DFT results

[LDA] Ti₂Bi in I4/mmm, lead substituting for bismuth, substitution level 1/10: density of states within about 0.4 eV of the Fermi energy = 1.327 states/eV per atom
[PET-MAD-S 1.6 (machine-learned potential)] Al3N2As in P3m1, neutral N vacancy (site 3 of 4), 36-atom cell, from the pure elements: formation energy E_f = 5.32 eV
[AM05] InAl₂As₃(010) in Cc, film thickness 6.2 Å: ionization energy = 5.10 eV
[PBEsol] LaZrNi₈B₂ in P6/mmm, neutral boron vacancy defect, simulation box of 36 atoms: density of states within about 0.4 eV of the Fermi energy = 0.625 states/eV per atom
[PBEsol] Sr3ZnPtO6 in R-3c, Rh substituting for Pt, 1 in 4: computed max. energy gap near EF = 2.387 eV, computed HOMO-LUMO energy gap ΔEHL = 0.000 eV
[PBEsol] CaZnO₂ in Pmmn: electron band mass = 0.31 m₀
[r2SCAN] Y₃ScO₆ in R-3, molybdenum substituting for yttrium, substitution level 1/12 (remark: doubtful: two programs disagree under PBEsol): maximum local spin moment = 1.975 Bohr magnetons
[r2SCAN] Ti₃VGe₄Si₄ in C2, neutral germanium vacancy defect (next to 3 Ge, 2 Si, 2 Ti and 3 V), simulation box of 36 atoms: mean outward displacement of first-shell atoms from the defect site = -0.049 Å, maximum host-atom displacement = 0.270 Å
[PBEsol+SOC] BaYb₂NiO₅, film with its surfaces parallel to the (100) planes, ~7 Å thick, outermost Ni replaced by Mn (remark: doubtful; 4f moments left out): net magnetization = 0.19 μ_B/atom
[PBEsol] HfGeO4 in Cmmm, (010) surface, 6.6 Å film: γ_surf = 1.01 J/m2
[LAK] Rh₂PtAl in I-4m2, neutral aluminum-on-platinum antisite, simulation box of 32 atoms: density of states within about 0.4 eV of the Fermi energy = 0.838 states/eV per atom
[PET-OMAD-S (machine-learned potential)] HfPt₂ in I4/mmm: formation energy = -1.03 eV per atom
[HISS] Pb₆Se₅Te(010) in C2/m, film thickness 13.1 Å: computed min. direct gap = 1.636 eV
[PBEsol] TiSiC₂ in R3m: c33 = 385.3 GPa, c44 = 18.51 GPa, ν_VRH = 0.360
[HSE06+D3(BJ)] AgGeSeS₂ in C2/m: computed band-gap energy = 0.00 eV
[PBEsol] Mg₂MnSe₃ in Cm (remark: not the ground state; doubtful: it relaxed to a cell whose proportions differ from the given one's by over 8%): maximum local spin moment = 4.146 Bohr magnetons
[Stillinger-Weber (force field)] ordered Cd₀.₈Hg₀.₂S₀.₆Se₀.₄(100) in Imm2, film thickness 8.4 Å: γ_surf = 0.81 J/m2
[HSE06] alpha-sodium monouranate(100), film thickness 11.4 Å: electron affinity (EA) = 3.12 eV
[PET-MAD-S 1.6 (machine-learned potential)] Hf₄NbC₂N₃ in Cm, silicon substituting for carbon (site 1 of 2), substitution level 1/6: substitution energy E_sub = 3.72 eV
[r2SCAN] Fe₃Ga, film with its surfaces parallel to the (10-10) planes, ~13 Å thick, outermost Fe replaced by Co: net magnetization = 1.85 μ_B/atom
[PBEsol] L12 Ni₃Ge(111) in Pm-3m, film thickness 4.1 Å: density of states within about 0.2 eV of the Fermi energy = 1.479 states/eV per atom
[HSEsol] ZnGa4Al5 in P2/m, (110) surface, 6.1 Å film (remark: doubtful: it includes the strain energy of another functional's geometry): γ_surf = 0.84 J/m2
[PBEsol] TbRuGa3 in Pm-3m, Cu substituting for Ru, 1 in 6 (remark: doubtful): substitution energy E_sub = 0.73 eV
[r2SCAN] TaCo₈ in I4/mmm: lattice constant a = 7.607 Å, c = 3.544 Å
[vdW-DF3-opt2] BaPbTa₁₅O₃₂ in R3 (remark: doubtful: the cell and its end members may not have kept one structure): Ba₂Ta₁₅O₃₂–Pb₂Ta₁₅O₃₂ mixing energy (R-3 endmembers as reference) = 0.939 meV atom⁻¹
[PBEsol] ordered Cd₀.₂Hg₀.₄Zn₀.₄S(11-20) in R3m, film thickness 4.0 Å: electron affinity (EA) = 3.92 eV
[HSE06] Cd3Hg4Te7 in Cm: computed max. energy gap near EF = 0.509 eV, computed HOMO-LUMO energy gap ΔEHL = 0.509 eV
[r2SCAN] Co₃Cu₄(100) in I4mm, film thickness 5.0 Å (remark: doubtful: the cells may differ in a second way, such as a distortion that only some of them made, so their differences needn't come from the stated change): nearest-neighbor distance averaged over all atoms = 2.395 Å, geometric slab thickness excluding atomic radii = 4.492 Å, minimum interatomic distance = 2.223 Å
[PBEsol] K₃BAs₂(110) in C2/c, film thickness 12.6 Å: ionization energy = 2.90 eV
[PET-OMAD-S (machine-learned potential)] In₂AlAs₃(110) in C222₁, film thickness 11.3 Å: γ_surf = 0.81 J/m2
[HISS+SOC] BaAu₂InBi in I-4m2: computed band-gap energy = 0.00 eV
[PBEsol+D3(BJ)] KBiTe₂(10-10) in R-3m, film thickness 5.2 Å (remark: doubtful: it includes the strain energy of another functional's geometry): γ_surf = 0.70 J/m2